First-principles data

amorphous SiBCN containing 8 atomic percent hydrogen (modeled as Si28B24N54C8H10), reaction B-C + NH3 → B-NH2 + H-C of one molecule with one B-C bond, at one 1.55 Å bond picked as typical, with the attacked B bonded to 2 N and 1 C, and the leaving C to 2 B and 2 Si at angles of 99°, 111° and 118° to the bond, in the product
functional: r2SCAN+rVV10
remark: the glass is a bond-switching model
distance from the attacked B to the leaving C: 2.64 Å
distance from the attacked B to the molecule's N: 1.41 Å
distance from the molecule's N to the transferred H: 2.59 Å
distance from the leaving C to the transferred H: 1.06 Å